When a Si atom (in C6H16NSi; bonded to N and 2 C, and to O of the surface) of the adsorbed product of the step O-H* + SiMe3(NEt2) → O-SiMe2(NEt2)* + CH4 on α-cristobalite SiO2 (101) with silanol number αOH = 4.9 nm⁻² (single silanols) (at a coverage of 0.61/nm²) is calculated with HSE06 ΔSCF on r2SCAN+rVV10 geometries (remark: not checked against measurements; the product may have lower forms), the core-level Si 2p3/2 binding-energy shift (relative to Si bonded to N and 3 C in gaseous SiMe3(NEt2)) is 1.18 eV.